Task: estimate the PBE0-D3(BJ) on r2SCAN+rVV10 geometries result for the reaction Nb-O + HBr → Nb-Br + H-O of one molecule with one Nb-O bond in amorphous Nb2O5 network (at one 2.09 Å bond picked for a low transition state, with the attacked Nb bonded to 5 O, and the leaving O to 2 Nb at an angle of 127° to the bond) (remark: the same calculation in r2SCAN+rVV10 missed its lab check on reaction energies; a learned potential made the glass; other bonds change too; the search is unsure in glasses with a metal; the molecule falls apart with no barrier; the attacked bond doesn't fully break).
Answer: net reaction energy E_rxn (reference: molecule in vacuum and empty glass matrix, negative values favorable) -1.08 eV

Q: What does r2SCAN+rVV10 on rev-vdW-DF2 geometries give for an ordered monolayer of the phosphonic acid C12H27O3P (R-PO(OH)2 → RPO3H* + H*, R = dodecyl, H* on a surface anion) on clean AlN(10-10) (remark: not checked against measurements; a small difference, which magnifies errors; at one density or more, protons moved, so the layer isn't quite the equation's product)?
A: The energy change per molecule added on taking the packing density from 2.59 to 3.24 per nm² (negative if energy is released) is -8.2 eV.

Task: estimate the PBEsol on rescaled r2SCAN geometries result for a freestanding nanowire (growth direction [010], diameter 0.57 nm) of orthorhombic PdSi (space group No. 62) (6 atoms per repeat, as Pd3Si3) (remark: this method missed its lab check on elements' work functions; counted from a Fermi level inside its gap).
Answer: electron work function 4.73 eV

Q: What does r2SCAN give for an In atom (bonded to 5 O; 3.33 Å from the defect) at interstitial H (charge +1; as a hydroxyl; nearest metals Ga at 2.4 Å, In at 2.6 Å, Zn at 2.9 Å, In at 3.1 Å and In at 3.2 Å) in amorphous In-Ga-Zn oxide (In:Ga:Zn = 5:1:6) (remark: not checked against measurements; a learned potential made the glass; without the cell's charged background, about 0.2 eV higher per unit of positive charge; with the core hole its sign may differ)?
A: The In 1s binding energy shift without final-state effects, relative to the In average in the defect-free film is 0.10 eV and the initial-state ΔBE(In 1s) vs. the same atom without the defect is 0.11 eV.

Task: estimate the PBEsol result for the band of the Si-O stretch of OH bonded to Si (one mode per cell) at the reacting site after the step O-H* + SiMe3Cl → O-SiMe2Cl* + CH4 on amorphous SiO2 slab bearing 4.1 OH per square nanometer of surface (1.5 nm² cell) (remark: such values missed their lab check in r2SCAN+rVV10; one small patch, and a learned potential made the glass; the product may have lower forms; less sure, as it couples to atoms that were held).
Answer: ν̃_harm 903 cm⁻¹

Q: What does r2SCAN give for substitutional palladium on the zirconium site (PdZr) in HfZrO4 (space group No. 4) (an ordered alloy) (remark: this charge state isn't settled)?
A: The Bader charge of the Pd atom in charge state +4 is 1.56 e and the Bader charge of the Pd atom in charge state -2 is 0.94 e.

Q: What does HSE06 ΔSCF on r2SCAN+rVV10 geometries give for a surface O atom (bonded to 3 La, and to Al of the adsorbate; 0.3 Å below the adsorbate-free surface's top heavy atom) beside the adsorbed product of the step O-AlMeCl* + H2O → O-AlCl(OH)* + CH4 (earlier: AlMe2Cl monomer binds at O-H and loses Me as CH4) on hydroxylated hexagonal La2O3(0001) surface at a coverage of 10.0 OH nm⁻² (coverage 0.83 per nm²) (remark: its lab check passed, but had no case like this; one of several forms of this termination; the surface is metastable, as it has a lower form; the product may have lower forms; a little less sure, as it converged slowly)?
A: The O 1s binding energy (referenced to the vacuum level of the adsorbate-free surface, calibrated to one measured line) is 532.76 eV.

Q: What does rev-vdW-DF2 give for an ordered monolayer of the thiol C6HF5S (R-SH → RS* + ½ H2, R = pentafluorophenyl) on pristine Mo(110) (2.86 molecules per nm², 1 per cell) (remark: a packing with broken molecules is lower, so the layer may not last)?
A: The mean count of surface attachment bonds is 3 per molecule and the avg. bond length, adsorbate S to substrate Mo is 2.49 Å.

Task: estimate the r2SCAN-D4/SMD//B3LYP-D4 result for the Si-N cleavage reaction in silicon nitride wet etching by aqueous HF2⁻ (model cluster Si(OH)3-NH2) (1 further explicit water, etchant at 1 mol/L, associative path) (remark: this method missed its lab check; with so few waters the separated reactants lie too high, so the etchant seems too reactive).
Answer: G_rel of the product complex (25 °C, reference: infinitely separated reactants) -56.2 kJ mol⁻¹

Q: What does r2SCAN give for an α-In2Se3-type monolayer of AlInSe2Te (Se-Al-Te-In-Se from the bottom) (the polar form is the one with its fourfold metal below, uniform polarization reversal at fixed lattice) (remark: not checked against measurements)?
A: The Eb (polar → reversed) is 64.10 meV per 5-atom cell and the switching barrier back from the reversed form is 80.56 meV per 5-atom cell.

Task: estimate the HSE06 result for oxygen vacancy (V_O) close to the interface between amorphous La2O3 and amorphous SiO2 (3.3 Å into the amorphous SiO2 from interface 2, at a site bonded to 2 Si) (remark: one site in one model).
Answer: net spin magnetic moment in charge state +2 0.00 Bohr magnetons and minimum Si–Si distance across the vacancy (q = +2) 4.38 Å

Q: What does rev-vdW-DF2 on r2SCAN+rVV10 geometries give for the reaction Si-O + H2S → Si-SH + H-O of one molecule with one Si-O bond in borophosphosilicate glass with three B and two P to 14 Si (modelled as Si28B6P4O75) (at one 1.62 Å bond picked for a low transition state, with the attacked Si bonded to 4 O, and the leaving O to 2 Si at an angle of 144° to the bond) (remark: the same calculation in r2SCAN+rVV10 missed its lab check on reaction energies; the glass is a bond-switching model)?
A: The net reaction energy E_rxn (reference: molecule in vacuum and empty glass matrix, negative values favorable) is 0.54 eV.

Q: What does transition-state theory with Eckart tunneling on ωB97M-V//ωB97X-D3(BJ) give for the gas-phase abstraction Pt(CH3)3Cp + CH3 → Pt(CH2)(CH3)2Cp + CH4 (remark: not checked against measurements)?
A: The log10(k∞/cm³ molecule⁻¹ s⁻¹) at 100 °C is -19.1, the log10(k∞/cm³ molecule⁻¹ s⁻¹) at 200 °C is -18.1, the log10(k∞/cm³ molecule⁻¹ s⁻¹) at 300 °C is -17.3 and the log10(k∞/cm³ molecule⁻¹ s⁻¹) at 400 °C is -16.7.

Task: estimate the HSE06 result for Ru on Zr's site in monoclinic ZrO2 (space group P21/c) (charge +1, spin 3/2, about C1 symmetry, nucleus: Ru with 6 O at 1.87 to 2.06 Å, part of the defect and with the most spin) (remark: transition-metal guests' couplings missed their lab check; the orbital term is left out, and may be large).
Answer: one third of the trace of the ¹⁰¹Ru hyperfine tensor 68.7 MHz and axial component b of the ¹⁰¹Ru hyperfine tensor (A∥ = A_iso + 2b) -2.07 MHz

Task: estimate the rev-vdW-DF2 result for Mo((CH3)3CN)2(N(CH3)2)2 adsorbed on Si-terminated tetragonal MoSi2(112) precovered with 4.8 Cl per nm² (1.65 nm² cell) (remark: this method missed its lab check on clean surfaces; the surface itself rearranges; the layer rearranges into a higher form than its reference, and a lower one may exist).
Answer: E_ads (negative if bound) -1.63 eV

Q: What does HSE06 on r2SCAN+rVV10 geometries give for Ca-Si co-doped h-BN-like GaN (16.7% Ca, 16.7% Si of cation sites), constrained to be planar (clamped to the wurtzite phase's (0001) plane at +2% biaxial strain, one quasi-random Ga32Ca8Si8N48 cell) (remark: not checked against measurements)?
A: The energy difference from the wurtzite film, E − E_film(wurtzite) is 438.8 meV per formula unit.

Q: What does optB88-vdW on rev-vdW-DF2 geometries give for an ordered monolayer of the carboxylic acid C13H26O2 (R-COOH → RCOO* + H*, R = dodecyl, H* on a surface anion) on bare tetragonal SrTiO3(001), TiO2-ended (3.3 molecules per nm², 1 per cell) (remark: this kind of calculation missed its lab check; such changes were mostly too negative)?
A: The coating-induced work function change Δφ from the vacuum level shift under flat-band conditions is -0.94 eV.

Task: estimate the LAK on r2SCAN geometries result for a Zn atom (bonded to 4 O; 2.73 Å from the defect) at an O vacancy holding one H (charge +1; as H on metal; the missing O was bonded to 2 Ga; nearest metals Ga at 1.8 Å, Ga at 2.4 Å, Zn at 2.7 Å, Ga at 2.9 Å and Zn at 3.0 Å) in a-InGaZnO (In:Ga:Zn = 1:4:1) (remark: such values missed their lab check; a learned potential made the glass).
Answer: C_Q (e²qQ/h) of ⁶⁷Zn -22.6 MHz

Task: estimate the r2SCAN-D4/SMD//B3LYP-D4 result for the aqueous cleavage of the Sc-O bond of Sc(OH)2(H2O)-OSi(OH)3 (a cluster model of a silicate of Sc) by F⁻ (3 further explicit waters, etchant at 1 mol/L, an alternative to the lowest path found, a path on which the metal first binds the new group) (remark: this method missed its lab check; the metal has fewer neighbors than in many solids, so may react far more easily than its film; the metal may hold too few waters; ωB97M-V's barriers on metals are below measured ones; forms with a further bridge, which can be much lower, were left out).
Answer: Δ‡G at 25 °C (greatest increase from the reactants or any preceding local minimum) 42.4 kJ mol⁻¹

Q: What does r2SCAN give for B-substituted diamond (Fd-3m, B/(B+C) = 3.12%, B content 5.5×10²¹ cm⁻³) (periodic array of neutral dopants, at the undoped r2SCAN lattice)?
A: The average relative change in lattice parameter for an unconstrained cell is 0.322 % and the solute lattice expansion coefficient (linear strain per solute number density) is 0.58 Å3.

Q: What does G0W0@ωB97X-D3(BJ)//ωB97X-D3(BJ) give for gaseous SiCl2I2 (name: dichlorodiiodosilane) (remark: not checked against measurements)?
A: The EB of occupied level 11 (numbered from the HOMO, degenerate levels grouped) is 21.5 eV, the EB of occupied level 12 (numbered from the HOMO, degenerate levels grouped) is 22.3 eV, the EB of occupied level 13 (numbered from the HOMO, degenerate levels grouped) is 25.6 eV and the EB of occupied level 14 (numbered from the HOMO, degenerate levels grouped) is 26.4 eV.

Task: estimate the r2SCAN molecular dynamics result for the arsenic recoil atom in InGaAs2 (CuAu-ordered zinc blende structure, bonded to 2 Ga and 2 In, 144-atom cell at 0 K, kicked along [-1 0.89 0.53], 12° from pointing at a bonded neighbour, on a line that passes 0.5 Å from the Ga atom 2.4 Å ahead, one trajectory after a recoil of 10.9 eV).
Answer: ΔE_pot at 7.3 fs (relative to the pristine crystal) 0.98 eV, ΔE_pot at 9.52 fs (relative to the pristine crystal) 1.78 eV, ΔE_pot at 11.85 fs (relative to the pristine crystal) 2.90 eV, ΔE_pot at 20.59 fs (relative to the pristine crystal) 6.09 eV, ΔE_pot at 27.65 fs (relative to the pristine crystal) 3.99 eV and ΔE_pot at 40.87 fs (relative to the pristine crystal) 2.89 eV

Q: What does HSE06 give for a hafnium–hafnium defect pair (HfY–HfY) in cubic Y2O3 (space group No. 206) (charge -1, spin 1/2, on the Y site with 6 O at a mean 2.28 Å and the Y site with 6 O at a mean 2.28 Å, about C1 symmetry, nucleus: Hf with 5 O at 2.07 to 2.26 Å, part of the defect, 3.88 Å from the atom with the most spin) (remark: hardly checked against measurements for such a metal; the isotropic part lacks core polarization)?
A: The smallest-magnitude principal value of the ¹⁷⁷Hf hyperfine tensor is -0.17 MHz, the hafnium-177 hyperfine interaction tensor eigenvalue with the middle absolute value is -1.05 MHz and the ¹⁷⁷Hf HFC principal value Aii (greatest in magnitude) is -1.22 MHz.

Task: estimate the r2SCAN-D4/SMD//B3LYP-D4 with no outer waters result for the aqueous half-reaction [TeO2F4]²⁻ + 2 H⁺ + 2 e⁻ ⇌ [TeOF4]²⁻ + H2O (remark: the same calculation in ωB97M-V/SMD missed its lab check; the method's mean absolute error on like measurements is 0.26 V).
Answer: standard half-cell reduction potential versus SHE 0.99 V